First-principles data

TaNb2AlB8 (P6/mmm), V substituting for Ta, 1 in 4 by LDA => density of states within about 0.4 eV of the Fermi energy 0.270 states/eV per atom
Cs2WOBr5 (I4mm) by LDA (remark: doubtful: the average over energy may be far from the value at the Fermi level itself, and can even change the other way) => density of states within about 0.4 eV of the Fermi energy 0.282 states/eV per atom
tetragonal Pd2GeSi (P4mm, tetragonal), Pt substitutional on Pd (10-fold site), 1 in 16 by AM05 => density of states within about 0.4 eV of the Fermi energy 0.278 states/eV per atom
Zr2FePt9 (P4/mmm), W substituting for Zr, 1 in 4 by PBEsol (remark: not the ground state) => density of states within about 0.4 eV of the Fermi energy 0.693 states/eV per atom, spin polarization ratio near the Fermi energy -44.47 %, net μ_spin per cell 9.155 μ_B, largest atomic spin magnetic moment 3.422 μ_B
MoAl5 (R-3c), Fe substituting for Al (next to 9 Al and 3 Mo), 3.33% Fe by BEEF-vdW => density of states within about 0.4 eV of the Fermi energy 0.266 states/eV per atom, spin polarization ratio near the Fermi energy -14.79 %, net μ_spin per cell 2.635 μ_B, largest atomic spin magnetic moment 2.143 μ_B
tetragonal Pd-Sn compound Pd3Sn (I4/mmm, tetragonal), neutral Sn vacancy, 32-atom cell by OFR2 => density of states within about 0.4 eV of the Fermi energy 0.511 states/eV per atom
tetragonal Ru-Ni-Al compound Ru2NiAl2 (I4mm, tetragonal) by MGGAC => density of states within about 0.4 eV of the Fermi energy 0.961 states/eV per atom
hexagonal Y-Ga-Bi compound Y10Ga3Bi3 (P-62m, hexagonal), Sc substitutional on Y (next to 3 Bi, 2 Ga and 10 Y), 1 in 20 by r²SCAN+SOC => density of states within about 0.4 eV of the Fermi energy 0.632 states/eV per atom